{"formula": "AlGa3PAs3", "sg": "Amm2", "case": "under uniaxial strain of -0.8% in the [010] direction", "xc": "DFT (LDA)", "calculated minimum direct band gap [eV]": 0.859}